Calculated properties

CoSi2, non-close-packed step running along [11-2] on the (111) surface, C1 (fluorite) structure, non-reconstructed stepped (153) surface, whole Si-Co-Si sandwich outermost, one-layer steps between 5.6 Å terraces, energetically most favourable edge in PBEsol halfway between the chemical potential limits, edge coordination down to 5 at Si, surplus of 1 Si per step period over crystal and terraces / LDA on rescaled PBEsol geometries (remark: such dipoles came out smaller than the few measured ones) / step dipole moment per repeat unit (positive when it reduces the work function) 0.248 D
elementary step *HI → *H + *I on the Si-terminated tetragonal MoSi2(112) surface / RPBE//rev-vdW-DF2 / reaction barrier measured from the adsorbed reactant 0.14 eV / transition-state level on the energy profile, with the gas-phase reactant as zero 0.20 eV
zinc-blende GaAs in F-43m, Ru on Ga's site, net spin 1 μB at charge 0 and 2 μB at charge -1 / HSE06 (remark: the spin is unsure) / offset ΔQ of the potential energy curve minima for charge states 0 and -1 2.76 amu^½ Å / ΔR_max between charge states 0 and -1 0.12 angstrom
MgO in Fm-3m, Ga_Mg center, lowest-energy configuration for each charge state / r2SCAN (remark: not checked against measurements) / triply degenerate eigenvalue of the elastic dipole tensor (q = -1, EF = Ev, > 0 for dilatation of the crystal) 14.9 eV
GaEt3 adsorbed on bare wurtzite ZnO(10-10), molecularly adsorbed at 0.75 per nm² / r2SCAN+rVV10 (remark: not checked against measurements) / energy of adsorption, negative when adsorption is favorable -2.19 eV
perovskite-phase SrTiO3 with La occupying 1 of the Sr sites and Al occupying 1 of the Ti sites in 4 formula units, lowest-energy ordering found, film strained -3% biaxially in the (001) plane, symmetry P2, pseudocubic axes chosen so that a ≤ b / PBEsol (remark: not checked against measurements; for one orientation of the dopants) / a-axis length 3.744 angstrom / b lattice parameter 3.744 angstrom / c 3.973 angstrom / formula unit volume Vfu 55.69 Å³ / mean octahedron–anion–octahedron bond angle 168.8 deg
solution-phase oxidation by ClO⁻ of the Ge–Si linkage in Ge(SiH3)(OH)2–SiH3 (a cluster mimicking SiGe, with water as solvent), microsolvated by 3 additional waters, etchant at 1 mol L⁻¹, alternative to the lowest-energy path found, oxidation in a single step / LC-ωPBE-D3(BJ)/SMD//B3LYP-D4 (remark: this method missed its lab check; ωB97M-V's barriers for Ge and SiGe are far above those from measured etch rates) / largest free energy barrier at 25 °C measured from the reactants or any preceding minimum 69.2 kJ/mol
gaseous tris(methylcyclopentadienyl)yttrium (Y(MeCp)3), C atom (bonded to 3 C and Y; one of 3 alike), free gas-phase molecule / r2SCAN on r2SCAN+rVV10 geometries / ground-state Bader charge of C -0.18 e / atoms-in-molecules (AIM) charge on C with the core vacancy present and its charge counted -1.25 e
a-SiO2 with an OH site density of 4.1 sites/nm², reaction O-H* + Ru(acac)2(CO)2 → O-Ru(acac)(CO)2* + Hacac (Ru(acac)2(CO)2 = bis(acetylacetonato)dicarbonylruthenium) at a full inhibitor layer of acetic acid (bound by AcOH + OH* → C2H3O2* + H2O; 3.4 per nm²), less one molecule per cell,, A = 1.45 nm², P = 10 Pa / transition-state theory on r2SCAN+rVV10 (remark: not checked against measurements; one patch of a glass that a learned potential made; the slab has a lower form; with estimated vibrations) / base-10 logarithm of the product desorption rate constant in s⁻¹ at 250 °C 8.8 / log10 of the fraction of impinging molecules that react at 250 °C -11.8
LaPd2Si2 in I4/mmm, (101) single crystal, transport along [010], fully diffuse surface scattering (p = 0) / r2SCAN + a Boltzmann size-effect model (remark: not checked against measurements; its bulk resistivity comes from a calculation that missed its lab check) / film resistivity ρ at t = 5 nm, T = 295 K 42.2 uOhm cm / film resistivity ρ at t = 10 nm, T = 295 K 33.4 uOhm cm / film resistivity ρ at t = 20 nm, T = 295 K 28.9 uOhm cm
clean Ru(0001), reaction Ru(PhEt)(Et-chd) → Ru(PhEt)* + Et-chd* (Ru(PhEt)(Et-chd) = (1-ethyl-1,4-cyclohexadiene)(ethylbenzene)ruthenium) at a full inhibitor layer of butanal (bound by butanal → C4H7O* + ½ H2; 3.8 per nm²), less one molecule per cell,, lateral cell area: 1.57 nm² / rev-vdW-DF2//r2SCAN+rVV10 (remark: not checked against measurements; from a constrained structure, not a true saddle; the inhibitors move aside, over an unknown barrier) / apparent activation energy relative to the separated reactants 1.25 eV / surface reaction barrier starting from the adsorbed state 2.02 eV / ΔETS, inhibited minus uninhibited surface, each at its best site 2.91 eV
amorphous Al2O3 surface bearing 7.2 OH groups per nm², reaction O-H* + SiMe3(NMe2) → O-SiMe3* + HNMe2 (first ligand exchange), 1.11 nm² slab cell / r2SCAN+rVV10 (remark: one patch of a glass that a learned potential made; the saddle may be that of another motion) / ZPE(TS) − ZPE(adsorbed state) 0.04 eV / ZPE(TS) − ZPE(separated reactants) 0.04 eV
amorphous multicomponent oxide with In, Ga and Zn cations in a mole ratio of 2:1:1, O atom (bonded to 3 In; 2.78 Å from the defect) at an O vacancy (charge 0; the missing O was bonded to 3 In and 1 Zn; nearest metals Zn at 1.7 Å, In at 2.1 Å, In at 2.1 Å, In at 2.6 Å and In at 3.5 Å) / r2SCAN (remark: such values missed their lab check; a learned potential made the glass) / ¹⁷O QCC (C_Q) 6.15 MHz / quadrupolar asymmetry parameter ηQ 0.41
gaseous TaF3Cl2, name: dichlorotrifluorotantalum / ωB97X-D3(BJ) / Hirshfeld partial charge on tantalum 0.83 e / lowest F Hirshfeld atomic charge -0.22 e / most positive F net atomic charge by Hirshfeld partitioning -0.19 e / Hirshfeld net atomic charge on each chlorine -0.10 e
Ga2S3 monolayer in the α-In2Se3 structural family, +1% in-plane biaxial strain, relaxed starting from a polar phase, metal coordination number 4 in the lower sublayer and 6 in the upper / HSE06 on r2SCAN+rVV10 geometries (remark: not checked against measurements) / perpendicular 2D polarization P⊥ (positive from bottom to top) -14.45 pC/m / electrostatic potential difference (top vacuum minus bottom vacuum) -1.632 V
isolated neutral Sc–W atom pair, most stable electronic state found, plus sign indicates excess positive charge on the W side / scalar-relativistic r2SCAN / dipole moment at a separation of 0.3 Å 1.94 D / dipole moment at a separation of 0.35 Å 2.01 D / dipole moment at a separation of 0.4 Å 1.50 D / dipole moment at a separation of 0.45 Å 0.52 D / dipole moment at a separation of 0.5 Å -0.73 D / dipole moment at a separation of 0.6 Å -1.65 D
SiBr2CH3* dissociation to SiBrCH3* + Br* over Si-terminated HfSi(210) (lattice constants b < c < a) / rev-vdW-DF2 / stretched Si-Br bond length in the TS geometry (bond breaking) 2.98 angstrom / ν_imag of the transition state (magnitude, slab frozen) 97 1/cm / net Bader charge of the adsorbate at the transition state -0.83 e / zero-point energy correction to the forward activation energy -0.01 eV
Pca2_1 Hf0.5Zr0.5O2:(Y,Ti) with 12.5% Y and 6.25% Ti on the cation sublattice and 3.12% charge-compensating V_O on the O sublattice, zero external stress, one Hf13Zr13Y4Ti2O62 SQS supercell, one domain, index 1 for the long axis and 3 for the polar axis, pointing along P relative to fluorite / PBEsol (remark: not checked against measurements; the polar phase is strongly distorted) / stiffness matrix element C11 340 GPa / stiffness matrix element C22 376 GPa / stiffness matrix element C33 375 GPa / stiffness matrix element C23 128 GPa / stiffness matrix element C13 109 GPa / stiffness matrix element C12 139 GPa
CH3C(CH3)O* → CH3C(CH2)O* + H* on Mo(110) / RPBE//rev-vdW-DF2 (remark: not checked against measurements) / reaction energy at infinite separation of the adsorbed species -0.56 eV
InGaZnO4 (amorphous, OH coverage 6.9 nm⁻²), reaction O-H* + SiHCl3 → O-SiHCl2* + HCl (first ligand exchange), periodic cell with a 1.16 nm² cross section / r2SCAN+rVV10 (remark: one patch of a glass that a learned potential made; charges from the smooth valence density) / effective Bader charge at the TS geometry of the O atom taking part in the reaction -1.48 e / effective Bader charge at the TS geometry of the H atom taking part in the reaction 0.68 e / effective Bader charge at the TS geometry of the Si atom taking part in the reaction 2.85 e / effective Bader charge at the TS geometry of the Cl atom taking part in the reaction -0.71 e
the aqueous reaction B(OH)2(NHBH2) + H2O → BH2(NH2) + B(OH)3, undissociated molecules at 1 mol/L in pure water, no explicit solvent / PBE0-D3(BJ)/SMD//B3LYP-D4 (remark: checked against only a few measurements) / ΔG at 25 °C -44.9 kJ/mol
isolated neutral Ne–Pd atom pair, pair energy minus the sum of the isolated-atom energies, lowest state found / scalar-relativistic PBE0 (remark: not checked against measurements) / pair interaction energy at an interatomic distance of 1.1 Å 45.70 eV / pair interaction energy at an interatomic distance of 1.2 Å 28.73 eV / pair interaction energy at an interatomic distance of 1.3 Å 18.01 eV / pair interaction energy at an interatomic distance of 1.4 Å 11.29 eV / pair interaction energy at an interatomic distance of 1.5 Å 7.099 eV / pair interaction energy at an interatomic distance of 1.6 Å 4.485 eV
gaseous SnHI2⁺, cation of: hydridodiiodotin / ωB97M-V//ωB97X-D3(BJ) / lowest-energy spin multiplicity 1
ZrPtAl in P-62c, r2SCAN-optimized geometry / r2SCAN + spin-orbit coupling / areal ballistic conductance for transport normal to the (0001) plane 0.310 ×10¹⁵ S/m² / areal ballistic conductance for transport normal to the (10-10) plane 0.148 ×10¹⁵ S/m² / areal ballistic conductance for transport normal to the (11-20) plane 0.149 ×10¹⁵ S/m² / areal ballistic conductance for transport normal to the (10-11) plane 0.232 ×10¹⁵ S/m²
Si(111) capped by a monolayer of H, one on each topmost Si, etch step (*Si)SiH3 + H(g) → *Si• + SiH4(g) (H• breaking the last Si-Si back bond; once the site has reacted with 2 H2), lateral cell area of 1.15 nm² / r2SCAN+rVV10 (remark: not checked against measurements) / ΔE (separated reactants → separated products) -1.75 eV
gas-phase dissociative ionization e⁻ + AlBr3(NHMe2) → AlBr2(NHMe2) + Br⁺ + 2 e⁻ / r2SCAN-D4//ωB97X-D3(BJ) (remark: not checked against measurements) / minimum energy thermochemically required for the reaction at 0 K 16.34 eV
CHCHC* dissociation to CCHC* + H* over Si-terminated TiSi(210) (lattice constants b < c < a) / RPBE//rev-vdW-DF2 (remark: not checked against measurements) / reaction energy at infinite separation of the adsorbed species 0.56 eV
C in Fd-3m, Au on C's site, neutral, 3 unpaired electrons / HSE06 (partly with r2SCAN force constants) + T-matrix and Boltzmann transport (remark: the same calculation in r2SCAN missed its lab check; leaves out scattering by the defect's spin or reorientation; from a small supercell, whose images affect the defect strongly) / critical defect concentration for a 10% drop in κL at 300 K 1.3e+18 cm^-3 / critical defect concentration for a 50% drop in κL at 300 K 1.7e+19 cm^-3
rutile phase of TiO2, (100) film at +3% biaxial strain, space group Pnn2, the ideal rutile cell's axes, single domain at 0 K and fixed strain / PBEsol (remark: the same calculation in r2SCAN+rVV10 missed its lab check; the cell is polar, so this may be a frozen ferroelectric's response; undoped rutile TiO2 comes out much too soft) / avg. static dielectric constant κ 118 / out-of-plane static dielectric constant 104 / εs along a 104 / zero-frequency dielectric constant for E ∥ b 165 / static permittivity εc 84.5
amorphous In-Ga-Zn oxide (In:Ga:Zn = 1:4:1), O atom (neighbours Ga at 1.82 Å (which has 4 O), Ga at 1.88 Å (4 O), Zn at 1.99 Å (4 O); H at 2.27 Å; 2.27 Å from the defect) at interstitial H (charge -1; as H on metal; nearest metals Ga at 1.6 Å, Ga at 1.7 Å, Ga at 2.9 Å, Ga at 3.1 Å and Ga at 3.2 Å) / LAK on r2SCAN geometries (remark: such values missed their lab check; a learned potential made the glass; usually not the lowest form at this charge; the sign means little, as η is near 1) / ¹⁷O QCC (C_Q) -4.97 MHz / quadrupolar asymmetry parameter ηQ 0.97
the reaction CO* → C* + O* on Rh(111) precovered with 9.9 CO per nm², 1.01 nm² cell / r2SCAN+rVV10//rev-vdW-DF2 (remark: not checked against measurements; the slab's lower magnetic state isn't used) / reaction energy at infinite separation of the adsorbed species 1.56 eV
Al3Sc in Pm-3m, B diffusing interstitially, exposed to B2H6 and H2 at 1 bar each, extrapolated from infinite dilution, ignoring compound formation / PBEsol + harmonic transition-state theory on rescaled r2SCAN geometries and vibrations (remark: not checked against measurements; beyond the dilute limit, so only a formal value) / log10 permeability in atoms/(m·s) at 800 °C 13.5